CuAs2Se [#156] by r2SCAN+rVV10 => reflectance (λ = 450 nm) 36 %, reflectance (λ = 550 nm) 39 %, reflectance (λ = 633 nm) 37 %, reflectance (λ = 650 nm) 38 %
YbNi2P2 [I4/mmm] by r2SCAN => reflectance (λ = 450 nm) 39 %, reflectance (λ = 550 nm) 42 %, reflectance (λ = 633 nm) 48 %, reflectance (λ = 650 nm) 48 %
Ca2Zn3InAl4 [P-4m2] by r2SCAN => reflectance (λ = 450 nm) 60 %, reflectance (λ = 550 nm) 58 %, reflectance (λ = 633 nm) 56 %, reflectance (λ = 650 nm) 55 %
Al4Pt3TiY2 [#115] by r2SCAN => reflectance (λ = 450 nm) 46 %, reflectance (λ = 550 nm) 56 %, reflectance (λ = 633 nm) 58 %, reflectance (λ = 650 nm) 58 %
CaSrSi [#189] by r2SCAN => reflectance (λ = 450 nm) 46 %, reflectance (λ = 550 nm) 49 %, reflectance (λ = 633 nm) 51 %, reflectance (λ = 650 nm) 51 %
SnInSc4N [#63] by r2SCAN => reflectance (λ = 450 nm) 42 %, reflectance (λ = 550 nm) 45 %, reflectance (λ = 633 nm) 47 %, reflectance (λ = 650 nm) 48 %
Ga9In3Zn2 [#71] by r2SCAN => reflectance (λ = 450 nm) 87 %, reflectance (λ = 550 nm) 87 %, reflectance (λ = 633 nm) 87 %, reflectance (λ = 650 nm) 86 %
AuPd4Te8 [#166] by r2SCAN+rVV10 => reflectance (λ = 450 nm) 56 %, reflectance (λ = 550 nm) 60 %, reflectance (λ = 633 nm) 62 %, reflectance (λ = 650 nm) 64 %
InCuPd2 [#59] by r2SCAN => reflectance (λ = 450 nm) 50 %, reflectance (λ = 550 nm) 57 %, reflectance (λ = 633 nm) 61 %, reflectance (λ = 650 nm) 62 %
Al20V2Pr [#227] by r2SCAN => reflectance (λ = 450 nm) 63 %, reflectance (λ = 550 nm) 67 %, reflectance (λ = 633 nm) 68 %, reflectance (λ = 650 nm) 70 %
Pd9BiSb2 [P4/mmm] by r2SCAN => reflectance (λ = 450 nm) 62 %, reflectance (λ = 550 nm) 64 %, reflectance (λ = 633 nm) 66 %, reflectance (λ = 650 nm) 66 %
LaMg4Pt2 [P42/mnm] by r2SCAN => reflectance (λ = 450 nm) 58 %, reflectance (λ = 550 nm) 62 %, reflectance (λ = 633 nm) 63 %, reflectance (λ = 650 nm) 64 %